DFT results

RhGeTe [Pbca], N on Te's site
functional: r2SCAN with HSE06 band edges
number of unpaired electrons (q = 0): 1
number of unpaired electrons (q = -1): 0.00

paratellurite (tellurium(IV) oxide), Li_i, at the defect's most favorable μ limit
functional: r2SCAN with HSE06 band edges
E_form (E_F at midgap): 0.95 eV

monoclinic C6H3Li2N3O7 [P2_1], (10-1) surface plane, top layer H (out of LiH), then H (out of NH), CO (out of LiCO2N), CH, a half layer of O, LiON (out of LiCO2N), C, O, N (out of NH), CON, Li (out of LiH) and O
functional: r2SCAN+rVV10
energy of occupied surface states above the valence band maximum: 0.12 eV
onset of empty surface states below the bulk CB edge: 0.49 eV
average surface stress (f_xx + f_yy)/2 (positive in tension): -0.1 N/m

CuPt-ordered Ga2AsP, V_As^×, in the arsenic-rich limit
functional: r²SCAN
defect formation enthalpy ΔH_f: 3.7 eV

monoclinic yttrium sulfate hydroxide (Y(SO4)(OH)) [P2_1/c], (100) surface plane, top layer OH, then O and O, from the bulk band edges
functional: r²SCAN
ionisation energy: 7.9 eV

tetragonal LaRhAs [I4_1md], (001) surface plane, top layer Rh, then As
functional: r²SCAN
vacuum work function: 4.7 eV

monoclinic Ag2HgSnTeSe3 [Cm]
functional: r2SCAN+rVV10
heat of formation: -0.2 eV/atom

MgRh6As4 [P-6m2], (10-10) surface, ending in Mg over 2 Rh
functional: r²SCAN
vacuum work function: 3.9 eV

tetragonal Ag2AlBSe4 [I-4], V_Al, at the defect's most favorable μ limit
functional: r2SCAN with HSE06 band edges
remark: further charges may be stable
defect formation energy ΔH_D,q (q = +3, E_F = E_V): 1.15 eV
defect formation energy ΔH_D,q (q = +2, E_F = E_V): 1.01 eV
defect formation energy ΔH_D,q (q = +1, E_F = E_V): 1.41 eV
defect formation energy ΔH_D,q (q = -3, E_F = E_V): 4.70 eV

tetragonal lanthanum nickel borocarbide (LaNi2B2C) [I4/mmm], (112) surface plane, top layer B, then LaNi2C
functional: r²SCAN
specific surface energy: 1.3 J/m^2

chalcopyrite ZnGeP2 [I-42d], Li on Zn's site
functional: DD-RSH-CAM
(0/−) charge transition level above the VBM: 0.03 eV
(0/−) charge transition level below the CBM: 1.88 eV

Au3SbS3 [R3c], Au vacancy, in the growth that favours it most
functional: r2SCAN with HSE06 band edges
defect formation energy ΔH_D,q (q = +2, E_F = E_V): 1.25 eV
defect formation energy ΔH_D,q (q = +1, E_F = E_V): 1.50 eV
defect formation energy ΔH_D,q (q = 0, E_F = E_V): 1.06 eV
defect formation energy ΔH_D,q (q = -1, E_F = E_V): 1.48 eV
defect formation energy ΔH_D,q (q = -3, E_F = E_V): 6.03 eV